First-principles data

monoclinic Cl₂H₈N₄Zn (C2/m); HSE06; computed band gap: 6.38 eV
Sc4HfN5 (I4/mmm); r2SCAN; density: 6.25 g/cm³; energy above competing phases: 16 meV/atom; cohesive energy: 6.82 eV/atom; states at Fermi level: 0.13 per eV per atom
orthorhombic Li₂MgS₄Si (Pnma); HSE06; formation energy: -1.27 eV/atom
orthorhombic BCd₂InO₅ (Pbam); HSE06; computed least direct gap: 2.92 eV; computed band gap with spin-orbit coupling: 2.86 eV
monoclinic GaIr₂ (Pm), (201) face; r2SCAN; surface energy: 1.77 J/m2
tetragonal CrNaP (P4/nmm); r²SCAN+rVV10; volume: 17.6 Å³/atom
monoclinic Ge₅Pt₂ (C2/c), (301̄) face; r2SCAN; work function: 4.52 eV
Mg6TiSe8 (Fm-3m); r²SCAN+rVV10; density: 4.30 g/cm³; energy above competing phases: 28 meV/atom; cohesive energy: 3.91 eV/atom
monoclinic Cu₅O₂₃RuV₆Zn (P2₁); r²SCAN+U+rVV10; largest atomic moment: 1.05 μB; magnetisation: 0.20 T
orthorhombic AsInNi₃ (Pbcm), (100) face; BEEF-vdW, on RPBE's structures; adsorption energy of H by BEEF-vdW: -0.35 eV; adsorption energy of CO by BEEF-vdW: -1.23 eV; adsorption energy of H less that of CO by BEEF-vdW: 0.88 eV
alpha-CuV2O6 (P-1), (10-1) surface; r²SCAN+U+rVV10; surface energy: 1.14 J/m2
orthorhombic AlFeTa (Cmcm); r2SCAN; formation energy: -0.31 eV/atom